## FeBaKO₃ (Cmce)
DFT (r2SCAN) results
mean Fe spin moment together with the spin it induces in its surroundings: 4.75 μ_B

## NiIr3 (R-3m)
DFT (r2SCAN) results
plasma energy ħω_p: 7.85 eV
RMS Fermi velocity: 5.76 ×10⁵ m/s
product of resistivity and mean free path: 5.07 ×10⁻¹⁶ Ω m²
min. plasma freq.: 7.08 eV
maximum Drude plasma frequency: 8.21 eV
ρλ along the most favorable axis: 4.70 ×10⁻¹⁶ Ω m²